Simulation summary

crystal; space group; theory; result; expt.
ZrPS4Cl; P-1; the RPA on formation and cohesion (on r2SCAN's orbitals); E_coh (RPA) 4.07 eV atom⁻¹; -
Ca4ScAsS4; I4/mmm; the RPA on formation and cohesion (on r2SCAN's orbitals); E_coh (RPA) 4.60 eV atom⁻¹; -
SrAl₂Sb₂O₇; R32, no. 155; the RPA on formation and cohesion (on r2SCAN's orbitals); "E_coh (RPA) 5.12 eV atom⁻¹; random-phase-approximation (RPA) formation energy -2.57 eV atom⁻¹"; -
Fe7Al4Ge6; Im-3m; the RPA on formation and cohesion (on r2SCAN's orbitals); "E_coh (RPA) 3.97 eV atom⁻¹; random-phase-approximation (RPA) formation energy -0.11 eV atom⁻¹"; -
Zr₈C₄N₃; C2/m, no. 12; the RPA on formation and cohesion (on r2SCAN's orbitals); E_coh (RPA) 7.36 eV atom⁻¹; -
TiRh4Al3; P4/mmm; the RPA on formation and cohesion (on r2SCAN's orbitals); E_coh (RPA) 5.65 eV atom⁻¹; -
Sr₂ScO₃; P4/nmm, no. 129; the RPA on formation and cohesion (on r2SCAN's orbitals); "E_coh (RPA) 5.52 eV atom⁻¹; random-phase-approximation (RPA) formation energy -3.13 eV atom⁻¹"; -
Si₃B₂₂C₄; P1, no. 1; the RPA on formation and cohesion (on r2SCAN's orbitals); "E_coh (RPA) 5.74 eV atom⁻¹; random-phase-approximation (RPA) formation energy -0.06 eV atom⁻¹"; -
B1 CaTe; -; the RPA on formation and cohesion (on r2SCAN's orbitals); "E_coh (RPA) 3.77 eV atom⁻¹; random-phase-approximation (RPA) formation energy -1.89 eV atom⁻¹"; cohesive energy = 662 kJ/mol (heats of formation), formation enthalpy = -263.6 kJ/mol (B1, 298.15 K)
Zr₄PtSi₄; C2/m, no. 12; the RPA on formation and cohesion (on r2SCAN's orbitals); E_coh (RPA) 6.24 eV atom⁻¹; -
C₂N₂Se₂; P2₁2₁2₁, no. 19; the RPA on formation and cohesion (on r2SCAN's orbitals); "E_coh (RPA) 4.19 eV atom⁻¹; random-phase-approximation (RPA) formation energy 0.56 eV atom⁻¹"; -
Fe2TiSi; Fm-3m; the RPA on formation and cohesion (on r2SCAN's orbitals); E_coh (RPA) 4.97 eV atom⁻¹; -
Sr3SnSe4; Pm-3m; the RPA on formation and cohesion (on r2SCAN's orbitals); E_coh (RPA) 4.05 eV atom⁻¹; -
Pd3Te2; P21/m; the RPA on formation and cohesion (on r2SCAN's orbitals); "E_coh (RPA) 3.33 eV atom⁻¹; random-phase-approximation (RPA) formation energy -0.30 eV atom⁻¹"; -
B₆As; Pmna, no. 53; the RPA on formation and cohesion (on r2SCAN's orbitals); "E_coh (RPA) 5.24 eV atom⁻¹; random-phase-approximation (RPA) formation energy -0.04 eV atom⁻¹"; -
TiCu5; F-43m; the RPA on formation and cohesion (on r2SCAN's orbitals); E_coh (RPA) 3.48 eV atom⁻¹; -
SiAs₄Te₇; P-3m1, no. 164; the RPA on formation and cohesion (on r2SCAN's orbitals); "E_coh (RPA) 2.55 eV atom⁻¹; random-phase-approximation (RPA) formation energy 0.06 eV atom⁻¹"; -
YZrNi₂Si₂; P2₁/m, no. 11; the RPA on formation and cohesion (on r2SCAN's orbitals); E_coh (RPA) 5.43 eV atom⁻¹; -
AlSi₅B₂₃; Cm, no. 8; the RPA on formation and cohesion (on r2SCAN's orbitals); "E_coh (RPA) 5.33 eV atom⁻¹; random-phase-approximation (RPA) formation energy -0.02 eV atom⁻¹"; -
ZrTe; I41md; the RPA on formation and cohesion (on r2SCAN's orbitals); E_coh (RPA) 5.13 eV atom⁻¹; -
SrTiF6; I4/m; the RPA on formation and cohesion (on r2SCAN's orbitals); E_coh (RPA) 5.05 eV atom⁻¹; -
SrAl2SiO3N2; P212121; the RPA on formation and cohesion (on r2SCAN's orbitals); "E_coh (RPA) 5.82 eV atom⁻¹; random-phase-approximation (RPA) formation energy -2.56 eV atom⁻¹"; -
Ti₃AlN; Cmcm, no. 63; the RPA on formation and cohesion (on r2SCAN's orbitals); E_coh (RPA) 5.34 eV atom⁻¹; -
Ca₂Pd₃Ge; R-3m, no. 166; the RPA on formation and cohesion (on r2SCAN's orbitals); "E_coh (RPA) 3.72 eV atom⁻¹; random-phase-approximation (RPA) formation energy -0.77 eV atom⁻¹"; -